Calculated properties

The band of the antisymmetric Ti-N stretch of N bonded to two C, Ru and Ti (mixed with the skeletal bend at N bonded to two C, Ru and Ti; one mode per cell) at the reacting site after the step Ti(NMe2)4 → Ti(NMe2)3* + NMe2* on bare Ru(0001) (1.0 nm² cell) was studied in r²SCAN+rVV10 (remark: such values missed their lab check in r2SCAN+rVV10; the product may have lower forms), where its harmonic normal-mode frequency equals 541 1/cm and its harmonic freq. (deuterated, H → D) equals 486 1/cm.
Within r²SCAN, the vacancy–aluminum complex (V_Ga–Al_Ga) in IGZO [P2/m, no. 10] (Ga and Zn ordered in rows, charge -3, C1 symmetry, local vibrational mode: the 2nd highest of 2 found about its light atoms, mostly of atoms other than the defect's Al) (remark: its lab check passed, but had no case like this; may lie within the host's longitudinal optical band) is found to have a mode frequency (harmonic) of 713 1/cm.
The band of the wag of AsH2 bonded to Si (one mode per cell) at the reacting site after the step AsH3(g) → AsH2* + H* (at the two atoms of one dimer (bare Si and bare Sn)) on clean Si(001)-2×1 (2.4 nm² cell) was studied in r²SCAN+rVV10 (remark: the product may have lower forms), where its harmonic normal-mode frequency equals 596 1/cm and its harmonic freq. (deuterated, H → D) equals 443 1/cm.
Within rev-vdW-DF2, the band of the rock of CH3 bonded to Si (the 3rd highest in wavenumber of 3 such; one mode per cell) at the reacting site after the step O-H* + O-SiMe2(NMe2)* → (O)2SiMe2* + HNMe2 (earlier: SiMe2(NMe2)2 binds at O-H and loses NMe2 as HNMe2) on hydroxylated α-Al2O3(0001), with 15.3 bridging OH per nm² (1.4 nm² cell) (remark: such values missed their lab check in r2SCAN+rVV10; the product may have lower forms) is found to have a harmonic normal-mode frequency of 684 1/cm.
The band of the C-C stretch of CH bonded to two C and Ru (mixed with the bend of CH bonded to two C and Ru; the higher in wavenumber of 2 such; one mode per cell) at the reacting site after the step Ru(chd)(CO)3 → Ru(chd)(CO)2* + CO (chd = 1,3-cyclohexadiene) on β-Si₃N₄(0001) with 6.0 NH₂/nm² and 6.0 NH/nm² (1.5 nm² cell) was studied in PBEsol (remark: such values missed their lab check in r2SCAN+rVV10; the product may have lower forms), where its harmonic normal-mode frequency equals 1422 1/cm.
The band of the O-H stretch of weakly hydrogen-bonded OH bonded to Si (the lower in wavenumber of 2 such; one mode per cell) at the reacting site before the step Mg-O-H* + Hf(NMe2)4 → Mg-O-Hf(NMe2)3* + HNMe2 (earlier: MgCp2 binds at O-H and loses Cp as CpH, then H2O replaces the grafted group's Cp with OH, releasing CpH) on α-cristobalite SiO2(101) with 4.9 single silanols per nm² (1.6 nm² cell) was studied in rev-vdW-DF2 (remark: such values missed their lab check in r2SCAN+rVV10; other bonds also changed, which the equation doesn't show), where its harmonic normal-mode frequency equals 3490 1/cm.
Within r²SCAN, the phosphorus–carbon complex (P_In–C_P) in indium phosphide (charge +1, C3v symmetry, local vibrational mode: the highest of 8 found about its light atoms, mainly a stretch of P-C) (remark: further local modes may be missing) is found to have a mode frequency (harmonic) of 660 1/cm, a harmonic mode frequency ω (64-site supercell, Brillouin zone sampled at one point) of 663 1/cm and a vibrational frequency in the harmonic approximation with the defect's C labelled as ¹³C rather than ¹²C of 639 1/cm.
The zirconium–silicon complex (Zr_La–Si_La) in hexagonal lanthanum oxide [P-3m1, no. 164] (charge +2, C1 but nearly Cs symmetry, local vibrational mode: the 3rd highest of 4 found about its light atoms, mainly a stretch of O-Si) was studied in PBEsol at r²SCAN's lattice (remark: its lab check passed, but had no case like this), where its mode frequency (harmonic) equals 792 1/cm.